First-principles data

Within RPBE//rev-vdW-DF2, C$_{2}$H$_{4}$* → 2 CH$_{2}$* on Ni(111) is found to have a forward activation barrier from the adsorbed reactant of 1.09 eV and a saddle-point energy with respect to the gaseous reactant of 0.85 eV.
the elementary step CH$_{2}$NH* + * → CHNH* + H* on θ-CuAl$_{2}$(001) with Al termination was studied in r2SCAN+rVV10//rev-vdW-DF2 (remark: the same calculation in rev-vdW-DF2 missed its lab check), where its forward activation barrier from the adsorbed reactant equals 1.53 eV and its saddle-point energy with respect to the gaseous reactant equals -1.31 eV.
the surface reaction COH_ads → OH_ads + C$_{ads}$ at the Si-terminated (10$\bar{1}$2) surface of TaSi$_{2}$ was studied in r2SCAN+rVV10//rev-vdW-DF2 (remark: the same calculation in rev-vdW-DF2 missed its lab check), where its forward activation barrier from the adsorbed reactant equals 0.68 eV.
Within optB88-vdW//rev-vdW-DF2, the reaction RhO(cod)* → Rh(cod)* + O* on Rh(211) (cod: 1,5-cyclooctadiene) (remark: the same calculation in rev-vdW-DF2 missed its lab check) is found to have a forward activation barrier from the adsorbed reactant of 0.25 eV.
Within r2SCAN+rVV10//rev-vdW-DF2, the step c-[CCH$_{2}$CH$_{2}$CHCHCH$_{2}$CH$_{2}$CH](ad) → c-[CCH$_{2}$CHCHCHCH$_{2}$CH$_{2}$CH](ad) + H(ad) on the Si-terminated (011) facet of IrSi (b < a < c) (remark: the same calculation in rev-vdW-DF2 missed its lab check) is found to have a forward activation barrier from the adsorbed reactant of 0.51 eV.
acetylacetonate release SiCl$_{2}$OC(CH$_{3}$)(CHC(CH$_{3}$)(O))* → acac* + SiCl$_{2}$* on mixed Co/Si-terminated CoSi(100) (acac: acetylacetonate) was studied in optB88-vdW//rev-vdW-DF2 (remark: the same calculation in rev-vdW-DF2 missed its lab check; the top lies below the separated reactants or products), where its forward activation barrier from the adsorbed reactant equals 0.72 eV.
Within optB88-vdW//rev-vdW-DF2, the decomposition of the OH adsorbate to H and O adatoms on mixed Al/Ni-terminated NiAl(110) (remark: the same calculation in rev-vdW-DF2 missed its lab check) is found to have a forward activation barrier from the adsorbed reactant of 0.88 eV.
scission of surface-bound CH$_{2}$NH into surface-bound CH$_{2}$ and NH on Pt(111) was studied in RPBE//rev-vdW-DF2, where its forward activation barrier from the adsorbed reactant equals 1.83 eV and its saddle-point energy with respect to the gaseous reactant equals 1.22 eV.